Simulation summary

At the optB88-vdW//rev-vdW-DF2 level, an adlayer of chd on Ru(10-15) (1.69 nm² cell, chd: 1,3-cyclohexadiene) (remark: not checked against measurements) shows a mean energy of adsorption per adsorbed species at 0.6 nm⁻² (more negative = stronger binding, zero = unbound) of -2.97 eV, a mean energy of adsorption per adsorbed species at 1.2 nm⁻² (more negative = stronger binding, zero = unbound) of -2.90 eV, a mean energy of adsorption per adsorbed species at 1.8 nm⁻² (more negative = stronger binding, zero = unbound) of -2.81 eV, a mean energy of adsorption per adsorbed species at 2.4 nm⁻² (more negative = stronger binding, zero = unbound) of -2.67 eV and a mean energy of adsorption per adsorbed species at 3.0 nm⁻² (more negative = stronger binding, zero = unbound) of -2.18 eV.